Relaxed structures from a DFT study of Mn on Al's site at the Al core of the 90° Shockley partial in AlAs (F-43m)

They can include metastable forms and reference structures, such as a clean host or a free molecule. Learned potentials proposed many of the starting structures, and made any amorphous part.

The defect in the dipole's cell (Al287As288Mn, net moment 4 μB), relaxed in r2SCAN:
576
Lattice="19.6482 -19.728 0.0167 22.0094 19.728 -0.0284 0 0 16.0645" pbc="T T T"
Al 22.736 -16.023 0.014
As 15.682 -13.561 0.011
As 22.632 -13.561 0.008
Al 18.009 -12.735 0.011
As 10.992 -10.262 0.024
As 17.98 -10.273 0.008
Al 20.302 -9.452 0.005
As 20.344 -6.989 0.004
As 27.23 -6.998 0.001
Al 22.662 -6.161 0.001
Al 29.539 -6.215 0.022
Al 8.611 -6.083 0.02
As 36.278 -3.799 -0.007
As 22.799 -3.696 -0.002
As 29.607 -3.747 0.017
As 8.479 -3.645 0.025
Al 3.816 -2.866 0.013
Al 18.211 -2.883 -0.003
Al 1.109 0.416 0.015
Al 7.995 0.464 0.048
As 35.474 2.832 0.01
As 21.189 2.873 -0.008
Al 16.663 3.735 -0.007
Al 23.519 3.715 -0.008
Al 37.802 3.707 -0.014
As 30.652 6.12 0.039
As 16.736 6.181 0.003
As 23.632 6.172 -0.002
Al 19.039 6.991 -0.002
Al 25.963 6.991 0.005
Al 32.99 6.98 0.005
As 12.155 9.427 -0.011
As 19.061 9.444 0.006
As 25.999 9.452 0.001
Al 14.458 10.217 0.027
Al 21.364 10.278 -0.003
Al 28.327 10.285 0.013
As 21.323 12.739 -0.007
As 28.305 12.745 -0.003
Al 16.722 13.481 -0.003
Al 23.632 13.566 -0.01
As 23.511 16.026 -0.022
Al 18.885 16.827 -0.022
As 3.446 -0.416 0.073
Al 30.635 3.64 0.099
As 14.431 12.663 0.074
Al 31.923 -3.019 0.231
Al 14.031 0.605 0.159
As 32.478 -0.61 0.744
Al 11.492 0.629 1.496
As 34.779 -0.618 1.751
As 12.32 -3.634 1.908
As 28.851 -0.472 1.941
Al 24.368 0.43 1.932
As 10.953 2.977 1.938
As 16.978 -16.846 2.014
Al 19.293 -16.017 2.018
As 19.175 -13.56 2.016
As 26.061 -13.512 1.994
Al 14.482 -12.763 2.02
Al 21.486 -12.737 2.014
As 14.479 -10.285 2.015
As 21.453 -10.278 2.011
As 28.336 -10.27 1.997
Al 16.815 -9.452 2.018
Al 30.651 -9.522 2.009
Al 9.831 -9.387 2.034
Al 23.758 -9.447 2.011
As 30.644 -7.088 2.015
As 16.862 -6.983 2.021
As 23.791 -6.99 2.007
As 9.851 -6.898 2.019
Al 19.197 -6.165 2.013
Al 26.099 -6.183 2.005
Al 12.22 -6.079 1.98
As 5.015 -3.665 2.04
As 19.34 -3.701 2.016
As 26.2 -3.72 1.999
Al 35.151 -3.05 2.018
Al 14.693 -2.881 2.007
Al 21.675 -2.863 2.001
Al 28.505 -2.931 2.016
Al 7.347 -2.802 2.042
As 15.18 -0.439 2.049
As 22.017 -0.411 1.983
Al 17.491 0.408 2.008
Al 39.324 0.43 1.97
As 4.227 2.87 2.002
As 17.748 2.865 2.002
As 24.691 2.879 1.989
Al 34.199 3.59 2.021
Al 20.058 3.701 2.002
Al 27.058 3.686 2.001
Al 6.482 3.771 1.973
Al 13.23 3.804 1.997
As 34.15 6.084 2.003
As 13.291 6.235 2.005
As 20.171 6.16 2.007
As 27.141 6.153 2.008
Al 8.709 7.019 1.958
Al 15.602 6.985 2.015
Al 22.482 6.999 2.006
As 15.611 9.428 2.031
As 22.52 9.46 2.007
As 29.517 9.451 2.022
Al 17.907 10.25 2.015
Al 24.839 10.291 2.007
As 17.868 12.704 2.016
As 24.812 12.755 2.002
Al 20.158 13.545 2.002
Al 27.136 13.598 2.003
As 20.037 16.004 1.988
Al 22.325 16.847 1.985
As 21.992 19.302 1.985
Al 32.935 -6.309 2.123
Al 4.662 0.424 2.052
Al 29.487 6.968 2.05
As 7.048 -0.337 2.163
As 31.765 2.785 2.154
As 32.892 -3.872 2.266
Al 31.081 0.416 2.476
As 11.803 -0.417 3.724
Al 11.224 -2.821 3.922
As 38.117 -0.426 3.919
Al 27.702 0.419 3.897
Al 35.74 0.417 3.888
As 20.443 -16.854 4.024
Al 22.744 -16.026 4.029
As 15.68 -13.57 4.023
As 22.629 -13.569 4.022
Al 18.007 -12.743 4.023
Al 24.924 -12.737 4.019
As 10.993 -10.275 4.034
As 17.983 -10.282 4.02
As 24.884 -10.286 4.017
Al 20.304 -9.458 4.019
Al 27.186 -9.492 4.009
Al 13.326 -9.42 4.025
As 27.186 -7.052 4.014
As 20.349 -6.997 4.016
As 13.355 -6.942 4.013
Al 29.501 -6.339 4.023
Al 22.662 -6.162 4.013
Al 15.706 -6.134 4.03
Al 8.692 -6.008 4.029
As 29.494 -3.918 4.007
As 36.284 -3.775 4.048
As 15.833 -3.663 4.048
As 22.793 -3.702 4.008
As 8.716 -3.493 4.031
Al 3.785 -2.875 4.032
Al 18.201 -2.865 4.026
Al 25.108 -2.877 4.003
As 3.452 -0.42 4.014
As 25.401 -0.42 3.973
Al 1.131 0.42 3.997
Al 20.895 0.421 4.012
As 28.212 2.842 4.031
As 14.323 2.871 3.977
As 21.199 2.874 4.006
As 35.452 2.858 4.009
As 7.556 3.017 4.003
Al 16.623 3.69 4.011
Al 23.531 3.711 4
Al 37.797 3.698 3.987
Al 9.847 3.804 3.982
As 16.72 6.147 4.02
As 9.851 6.244 3.964
As 23.645 6.175 4.009
Al 12.151 7.018 4.012
Al 19.024 6.972 4.015
Al 25.976 7.004 4.013
Al 32.991 6.965 4.019
As 19.053 9.428 4.018
As 12.149 9.454 4.017
As 26.023 9.475 4.012
Al 14.464 10.205 4.047
Al 21.355 10.268 4.015
Al 28.356 10.324 4.02
As 21.316 12.728 4.01
As 28.363 12.809 4.007
Al 16.722 13.495 4.032
Al 23.623 13.558 4.006
As 23.49 16.015 3.999
Al 18.881 16.848 3.986
As 18.542 -0.413 4.055
Al 14.08 0.406 4.06
As 30.648 6.112 4.082
As 14.448 12.641 4.09
Al 30.621 3.632 4.15
Al 31.704 -3.044 4.269
Al 8.033 0.614 4.27
As 31.189 -0.624 4.802
Al 10.348 0.605 5.397
As 28.877 -0.617 5.778
As 34.808 -0.482 5.928
Al 39.305 0.418 5.937
As 10.977 2.937 5.944
As 16.958 -16.857 6.025
Al 19.28 -16.029 6.031
As 19.166 -13.57 6.032
As 26.059 -13.522 6.04
Al 14.518 -12.732 6.035
Al 21.479 -12.747 6.031
As 14.5 -10.267 6.027
As 21.445 -10.287 6.028
As 28.336 -10.27 6.019
Al 23.749 -9.457 6.022
Al 30.646 -9.503 6.044
Al 9.834 -9.401 6.043
Al 16.832 -9.447 6.028
As 16.879 -6.985 6.023
As 23.777 -7.002 6.023
As 9.845 -6.91 6.039
Al 19.21 -6.165 6.024
Al 26.085 -6.211 6.023
Al 12.198 -6.072 6.026
As 26.162 -3.759 6.019
As 5.011 -3.701 6.026
As 19.356 -3.705 6.021
As 12.255 -3.581 6.038
Al 28.47 -3.037 6.004
Al 21.687 -2.865 6.019
Al 35.126 -2.947 6.037
Al 7.331 -2.817 6.026
As 22.025 -0.415 6.013
Al 24.346 0.443 5.996
As 4.214 2.873 6.028
As 17.744 2.862 6.019
As 24.675 2.89 6.015
Al 13.261 3.733 5.993
Al 20.058 3.694 6.014
Al 27.029 3.709 6.016
Al 6.482 3.756 6.037
As 13.288 6.183 6.003
As 20.171 6.156 6.021
As 27.131 6.171 6.027
As 34.197 6.161 6.026
Al 8.708 7.013 5.986
Al 15.592 6.972 6.031
Al 22.484 6.991 6.017
As 22.519 9.452 6.02
As 29.512 9.467 6.036
Al 17.908 10.236 6.028
Al 24.838 10.279 6.02
As 17.877 12.687 6.028
As 24.803 12.74 6.013
Al 20.16 13.551 6.016
Al 27.126 13.572 6.01
As 20.035 16.014 5.999
Al 22.325 16.854 6.003
As 22.008 19.314 5.974
As 30.641 -7.064 6.052
Al 32.943 -6.301 6.11
Al 14.668 -2.809 6.063
As 6.749 -0.415 6.105
Al 4.477 0.41 6.065
Al 17.373 0.414 6.069
Al 34.275 3.698 6.052
Al 29.475 6.99 6.065
As 15.608 9.418 6.052
As 32.909 -3.86 6.197
As 14.992 -0.357 6.187
As 31.942 2.835 6.174
Al 32.595 0.457 6.489
As 10.218 -0.411 7.685
Al 10.843 -2.795 7.942
As 25.556 -0.413 7.947
Al 27.939 0.425 7.912
Al 35.965 0.397 7.889
As 20.432 -16.858 8.042
Al 22.73 -16.026 8.046
As 15.684 -13.568 8.044
As 22.631 -13.563 8.04
Al 18.01 -12.74 8.043
Al 24.918 -12.698 8.032
As 17.984 -10.277 8.04
As 24.896 -10.248 8.032
Al 20.305 -9.454 8.037
Al 27.205 -9.45 8.025
Al 13.33 -9.433 8.035
As 13.374 -6.961 8.013
As 20.349 -6.991 8.036
As 27.229 -6.996 8.033
Al 15.724 -6.156 8.031
Al 22.665 -6.159 8.033
As 36.275 -3.799 8.025
As 15.862 -3.698 8.026
As 22.804 -3.694 8.028
As 29.607 -3.746 8.05
Al 3.821 -2.867 8.045
Al 18.219 -2.875 8.029
Al 25.122 -2.861 8.022
As 18.584 -0.43 8.018
As 38.268 -0.436 7.977
Al 1.104 0.414 8.048
Al 20.9 0.424 8.009
As 35.474 2.83 8.043
As 7.624 2.876 8.013
As 21.196 2.876 8.025
As 28.241 2.864 8.004
As 14.404 3.012 8.017
Al 23.524 3.717 8.024
Al 37.803 3.702 8.02
Al 9.875 3.768 7.956
Al 16.686 3.757 8.029
As 9.85 6.213 7.983
As 16.754 6.198 8.038
As 23.636 6.174 8.03
Al 12.155 6.984 8.012
Al 19.05 7.003 8.032
Al 25.966 6.993 8.037
Al 32.991 6.975 8.038
As 12.153 9.424 8.021
As 19.068 9.454 8.038
As 26.002 9.455 8.034
Al 21.369 10.284 8.029
Al 28.331 10.283 8.046
As 21.325 12.743 8.025
As 28.303 12.747 8.029
Al 16.72 13.481 8.03
Al 23.635 13.568 8.022
As 23.515 16.026 8.01
Al 18.882 16.828 8.011
As 10.992 -10.265 8.057
Al 29.539 -6.215 8.054
Al 8.618 -6.126 8.053
As 8.52 -3.67 8.054
As 3.439 -0.419 8.108
Al 7.927 0.398 8.074
Al 30.634 3.639 8.131
As 30.652 6.12 8.072
Al 14.455 10.216 8.06
As 14.43 12.662 8.106
Al 31.923 -3.019 8.263
Al 13.97 0.612 8.282
As 32.478 -0.61 8.776
Al 11.646 0.601 9.396
As 34.779 -0.618 9.784
As 12.266 -3.578 9.885
As 16.979 -16.848 10.048
As 19.176 -13.562 10.05
As 26.061 -13.523 10.022
Al 21.486 -12.738 10.048
As 14.483 -10.291 10.044
As 21.454 -10.279 10.044
As 28.334 -10.269 10.027
Al 16.818 -9.456 10.047
Al 30.649 -9.522 10.04
Al 23.758 -9.446 10.042
As 30.643 -7.088 10.047
As 16.867 -6.987 10.048
As 23.792 -6.988 10.04
Al 19.202 -6.166 10.043
Al 26.099 -6.181 10.038
Al 12.202 -6.065 9.99
As 19.35 -3.702 10.041
As 26.2 -3.718 10.032
Al 21.682 -2.86 10.031
Al 28.505 -2.93 10.049
Al 14.708 -2.829 10.014
As 28.849 -0.47 9.973
As 22.025 -0.408 10.014
Al 24.373 0.432 9.964
Al 39.327 0.429 10.005
As 4.223 2.867 10.032
As 10.965 2.932 9.952
As 17.768 2.867 10.036
As 24.693 2.881 10.023
Al 20.069 3.705 10.038
Al 27.06 3.687 10.034
Al 6.483 3.756 9.994
Al 13.229 3.796 9.999
As 34.149 6.083 10.037
As 13.294 6.231 10.035
As 20.179 6.164 10.04
As 27.142 6.155 10.042
Al 8.706 7.02 9.984
Al 15.602 6.987 10.044
Al 22.488 7.002 10.04
As 22.523 9.463 10.039
Al 17.908 10.252 10.047
Al 24.842 10.293 10.041
As 17.868 12.706 10.048
As 24.814 12.756 10.034
Al 20.159 13.547 10.035
Al 27.138 13.595 10.041
As 20.037 16.005 10.019
Al 22.325 16.848 10.015
As 21.997 19.303 10.024
Al 19.294 -16.018 10.053
Al 14.483 -12.768 10.051
Al 9.834 -9.395 10.07
As 9.848 -6.904 10.06
As 5.036 -3.669 10.062
Al 35.15 -3.05 10.051
Al 7.369 -2.8 10.106
As 15.274 -0.429 10.084
Al 4.648 0.42 10.091
Al 17.545 0.406 10.056
Al 34.198 3.589 10.054
Al 29.488 6.969 10.084
As 15.612 9.431 10.063
As 29.518 9.453 10.056
Al 32.934 -6.309 10.156
As 7.027 -0.348 10.216
As 31.764 2.785 10.187
As 32.891 -3.872 10.299
Al 31.079 0.416 10.508
As 11.787 -0.394 11.708
Al 27.702 0.42 11.93
Al 35.74 0.418 11.92
Al 24.925 -12.738 12.045
As 24.884 -10.286 12.047
Al 27.186 -9.491 12.04
Al 13.325 -9.412 12.042
As 27.186 -7.051 12.046
As 20.348 -6.996 12.048
As 13.352 -6.933 12.018
Al 22.661 -6.161 12.046
As 29.493 -3.918 12.04
As 15.84 -3.668 12.047
As 22.793 -3.701 12.041
Al 18.206 -2.864 12.043
Al 25.108 -2.876 12.037
Al 11.236 -2.787 11.976
As 25.401 -0.419 12.008
As 38.117 -0.426 11.953
Al 1.138 0.421 12.039
Al 14.078 0.389 12.042
As 14.323 2.862 11.99
As 21.206 2.876 12.043
As 35.452 2.859 12.042
As 7.557 3.017 12.028
Al 16.619 3.687 12.03
Al 23.535 3.714 12.036
Al 37.798 3.698 12.021
Al 9.849 3.803 11.964
As 16.721 6.145 12.049
As 9.851 6.246 11.986
As 23.648 6.177 12.043
Al 12.15 7.021 12.034
Al 19.024 6.972 12.045
Al 25.978 7.006 12.047
As 19.054 9.428 12.049
As 12.148 9.456 12.047
As 26.025 9.477 12.046
Al 21.356 10.269 12.047
As 21.317 12.729 12.042
As 28.366 12.812 12.044
Al 23.625 13.559 12.039
As 23.494 16.017 12.024
Al 18.882 16.848 12.019
As 20.445 -16.854 12.059
Al 22.747 -16.026 12.061
As 15.68 -13.57 12.056
As 22.63 -13.569 12.055
Al 18.007 -12.743 12.055
As 10.994 -10.273 12.071
As 17.983 -10.281 12.053
Al 20.304 -9.457 12.051
Al 29.501 -6.338 12.055
Al 15.706 -6.134 12.051
Al 8.695 -6.002 12.077
As 36.284 -3.775 12.081
As 8.726 -3.49 12.084
Al 3.79 -2.874 12.056
As 3.463 -0.418 12.065
As 18.584 -0.417 12.1
Al 20.922 0.422 12.055
As 28.212 2.843 12.065
As 30.648 6.113 12.115
Al 32.992 6.967 12.053
Al 14.464 10.207 12.078
Al 28.358 10.327 12.057
As 14.448 12.643 12.123
Al 16.723 13.496 12.065
Al 30.621 3.633 12.183
Al 31.703 -3.044 12.302
Al 8.047 0.616 12.303
As 31.188 -0.624 12.834
Al 10.373 0.641 13.405
As 28.877 -0.617 13.811
As 10.966 2.974 13.95
As 28.338 -10.27 14.05
Al 12.214 -6.054 14.039
As 12.308 -3.601 14.022
Al 28.468 -3.037 14.037
As 34.807 -0.482 13.959
Al 24.352 0.442 14.036
Al 39.305 0.419 13.97
As 17.732 2.86 14.047
Al 13.247 3.745 13.983
Al 20.053 3.693 14.046
As 13.29 6.191 14.029
Al 8.713 7.014 14.01
Al 22.481 6.99 14.05
As 24.803 12.741 14.046
Al 20.161 13.551 14.048
Al 27.126 13.577 14.048
As 20.038 16.014 14.03
Al 22.329 16.855 14.033
As 22.008 19.314 14.009
As 16.96 -16.855 14.058
Al 19.282 -16.027 14.065
As 19.167 -13.568 14.066
As 26.061 -13.512 14.068
Al 14.516 -12.724 14.064
Al 21.48 -12.746 14.063
As 14.495 -10.258 14.052
As 21.445 -10.286 14.061
Al 23.749 -9.457 14.053
Al 30.647 -9.501 14.074
Al 9.834 -9.386 14.079
Al 16.828 -9.443 14.059
As 30.642 -7.063 14.084
As 16.874 -6.982 14.052
As 23.776 -7.002 14.056
As 9.853 -6.897 14.08
Al 32.943 -6.3 14.142
Al 19.206 -6.164 14.055
Al 26.084 -6.212 14.056
As 26.161 -3.76 14.053
As 4.996 -3.695 14.051
As 19.349 -3.705 14.05
Al 14.67 -2.853 14.065
Al 21.682 -2.867 14.052
Al 35.127 -2.946 14.07
Al 7.32 -2.826 14.084
As 22.034 -0.417 14.059
Al 4.512 0.415 14.111
Al 17.386 0.412 14.09
As 4.22 2.875 14.06
As 24.677 2.89 14.051
Al 27.03 3.71 14.051
Al 34.276 3.7 14.085
Al 6.484 3.769 14.057
As 20.167 6.154 14.053
As 27.133 6.172 14.061
As 34.197 6.163 14.059
Al 15.593 6.974 14.056
Al 29.476 6.993 14.099
As 15.61 9.42 14.083
As 22.517 9.451 14.053
As 29.515 9.469 14.071
Al 17.909 10.236 14.059
Al 24.836 10.279 14.053
As 17.878 12.687 14.06
As 32.909 -3.859 14.229
As 6.797 -0.406 14.164
As 14.999 -0.387 14.171
As 31.943 2.836 14.206
Al 32.595 0.458 14.52
As 10.301 -0.374 15.704
Al 27.941 0.424 15.947
Al 35.963 0.398 15.92
As 13.371 -6.96 16.042
Mn 10.883 -2.827 15.996
As 25.559 -0.415 15.984
As 38.265 -0.436 16.008
Al 20.888 0.421 16.046
As 7.619 2.916 16.048
As 28.242 2.863 16.037
As 14.345 3.01 16.043
Al 9.875 3.786 15.971
As 9.853 6.225 16.016
Al 12.158 6.989 16.04
As 20.436 -16.856 16.075
Al 24.919 -12.695 16.064
As 24.897 -10.246 16.064
Al 27.207 -9.453 16.057
Al 13.33 -9.426 16.065
Al 15.718 -6.155 16.064
As 15.858 -3.697 16.06
Al 25.119 -2.863 16.055
As 18.566 -0.434 16.056
